DFT results

crystal  symmetry  functional  result  observed
Zr2CI2  P-3m1  PBEsol with the coupling to phonons  linear specific heat coefficient 1.95 mJ/(mol K²)  -
Y₂Th₂SbAs₃  #166  PBEsol, fully quasi-harmonic  PBEsol orientation-averaged coefficient of linear thermal expansion α at 300 K in the full quasiharmonic approximation 8.8 ×10⁻⁶ K⁻¹  -
ZrZnIn₂ intermetallic  #123  phonons alone in PBEsol, at 300 K  electron mean free path at 300 K 20.2 nm  -
Na2CuSbBr6  R3  HSE  theoretical minimum direct band gap 3.36 eV  -
CsPtI5  C2/m  HSE  theoretical minimum direct band gap 1.05 eV  -
alpha-As₂Te₃  -  G0W0 with spin-orbit coupling  theoretical bandgap 0.67 eV  band gap 1.0 eV (monoclinic, 0 K)
zirconium niobium carbide (ZrNbC₂)  #166  PBEsol, at 300 K with vibrations  finite-temperature volume V at 300 K (DFT-PBEsol, vibrations included) 11.89 Å^3/atom  -
technetium aluminum boride (Tc₂AlB₂)  #127  GGA-PBEsol  formation energy per atom -0.48 eV/atom  -